Calculated properties

We ran r²SCAN shifted to the HSE06 gap on Fr2KZrOF5 (I4mm) and found that its static index of refraction (electronic only) is 1.60, its ε∞ is 2.55, its real refractive index (589 nm) is 1.61, its long-wavelength Δn is 0.072, its birefringence at 589 nm is 0.078 and its Abbe coefficient is 63.
We ran r²SCAN+U shifted to the HSE06 gap on Ba2MgMo4O10(SeO3)4 (P1, No. 1) and found that its calculated absorption edge offset above Eg is 0.05 eV, its energy at which direct absorption first reaches 10 per micrometre is 4.37 eV, its α at 589 nm (direct transitions only) is 0.035 per μm and its maximum theoretical PV efficiency for a 0.5-micrometer-thick absorber (direct absorption only) is 11.9 %.
When Cr2MnFe (Pmmm, No. 47) is calculated with DFT (r2SCAN), the manganese site moment is 3.26 Bohr magnetons and the iron site moment is 0.11 Bohr magnetons.
We ran DFT (r2SCAN) on La4MgNi2 (Cc, No. 9) and found that its DOS(EF) is 0.94 per eV per atom.